Calculated properties

DFT-PBEsol run on BaLaMn2S5 (space group P4/mmm, No. 123), +0.75% biaxial strain parallel to (001) finished: DOS within ~0.2 eV of EF = 0.329 states/eV per atom, DOS spin polarization near EF = 1.29 %, largest local spin magnetic moment μ_spin = 3.738 μ_B, magnetocrystalline anisotropy energy (MAE, easy axis positive) = 0.013 meV per atom, magnetocrystalline anisotropy constant K (K > 0 for an easy axis) = 0.096 MJ/m³, orbital moment m_orb of the most strongly magnetic element = 0.001 μ_B